Calculations on a neutral Hf vacancy in hafnium titanate (HfTiO₄) [P2₁/m] (24-atom cell, from the pure elements) with PBE (remark: doubtful: the cells may be in different spin or electronic states, so their differences needn't come from the stated change) yield a formation energy of 15.47 eV.
Calculations on a neutral O vacancy in alpha-LiAlO2 [R-3m] (28-atom cell, from the pure elements) with r2SCAN+D4 (remark: doubtful: it includes the strain energy of another functional's geometry) yield a formation energy of 7.60 eV.
Calculations on a neutral Se vacancy in a sheet of HfSe2 (36-atom cell, Hf-rich) with LDA (remark: doubtful: it includes the strain energy of another functional's geometry) yield a formation energy of 1.27 eV.
With PET-MAD-S 1.6 (machine-learned potential), we obtain for the neutral Sn self-interstitial in alpha-tin monoxide [P4/nmm] (32-atom cell, Sn-rich) (remark: doubtful: it includes the strain energy of another functional's geometry) a formation energy of 4.26 eV.
Calculations on a neutral Pd-on-Pt antisite in PtPdTe4 [P21/c] (24-atom cell, from the pure elements) with rev-vdW-DF2 (remark: doubtful) yield a formation energy of -0.12 eV.
Calculations on a neutral Hf-on-Zr antisite in a sheet of HfZrSe₄ (24-atom cell, from the pure elements) with PBEsol yield a formation energy of -0.02 eV.
Calculations on a neutral C vacancy (site 3 of 3) in Hf₄ZrC₅ [R3̄m] (30-atom cell, from the pure elements) with PBEsol yield a formation energy of 1.15 eV.
With PET-OMat-S (machine-learned potential), we obtain for a neutral In vacancy (6-fold site) in Ni₂In₃ [P3̄m1] (30-atom cell, Ni-rich) a formation energy of 1.42 eV.
Calculations on the neutral Si self-interstitial in GeSi₂N₄ [Cc] (28-atom cell, from the pure elements) with r2SCAN (remark: doubtful: it includes the strain energy of another functional's geometry) yield a formation energy of 7.59 eV.
With r2SCAN, we obtain for a neutral W-on-Ti antisite (site 1 of 3) in Ti₃WAl₈ [Amm2] (36-atom cell, from the pure elements) a formation energy of 1.45 eV.
With PBEsol, we obtain for a neutral B vacancy in TaTiB₄ [P6/mmm] (24-atom cell, from the pure elements) a formation energy of 1.34 eV.
Calculations on a neutral Ag vacancy in L12 Cu₃Ag (32-atom cell, Ag-rich) with r2SCAN yield a formation energy of 1.12 eV.
Calculations on a neutral N vacancy (next to 2 Al, 2 In and 2 Sc) in Sc₂InAl₃N₆ [Cm] (36-atom cell, from the pure elements) with LDA (remark: doubtful: it includes the strain energy of another functional's geometry) yield a formation energy of 3.30 eV.
Calculations on a neutral O vacancy in BiRuO₃ [R3c] (30-atom cell, from the pure elements) with PBE yield a formation energy of 2.98 eV.
Calculations on a neutral Li vacancy (4-fold site) in Li2AuAlAs2 [R3m] (24-atom cell, from the pure elements) with SevenNet-0 (machine-learned potential) yield a formation energy of 0.91 eV.
Calculations on a neutral Cu vacancy in MgCu₂ [Fd3̄m] (24-atom cell, Cu-rich) with SCAN (remark: doubtful: it includes the strain energy of another functional's geometry) yield a formation energy of 1.33 eV.
With r2SCAN, we obtain for a neutral P-on-As antisite in CaFe₂PAs [I4mm] (25-atom cell, from the pure elements) (remark: doubtful: it includes the strain energy of another functional's geometry) a formation energy of -0.86 eV.
With AM05, we obtain for a neutral Mn vacancy (10-fold site) in Mn₆SnBi [P6̄m2] (24-atom cell, from the pure elements) (remark: doubtful: it includes the strain energy of another functional's geometry) a formation energy of 0.73 eV.
With r2SCAN, we obtain for a neutral B vacancy (site 3 of 4) in CoNi₂B₃ [Amm2] (36-atom cell, from the pure elements) (remark: doubtful: it includes the strain energy of another functional's geometry) a formation energy of 0.49 eV.
Calculations on the neutral O self-interstitial in KBa₃Ru₂O₉ [P6₃/mmc] (30-atom cell, from the pure elements) with PBE yield a formation energy of 0.22 eV.
Calculations on a neutral O vacancy (next to 1 Al and 2 Ta) in alumotantite (aluminum tantalate) (48-atom cell, from the pure elements) with PBEsol yield a formation energy of 6.58 eV.
Calculations on a neutral Si vacancy (site 3 of 7) in GeSi₇ [P3m1] (32-atom cell, Ge-rich) with rSCAN (remark: doubtful: it includes the strain energy of another functional's geometry) yield a formation energy of 2.89 eV.
Calculations on a neutral Ca vacancy in calcium cyanamide (CaCN₂) [C2/m] (under -0.5% of biaxial strain in the (0001) plane, 32-atom cell, from the pure elements) with rSCAN (remark: doubtful: it includes the strain energy of another functional's geometry) yield a formation energy of 8.71 eV.
Calculations on a neutral Se vacancy (site 5 of 5) in TeSe₅ [P1] (30-atom cell, Te-rich) with PBE+D3 yield a formation energy of 1.17 eV.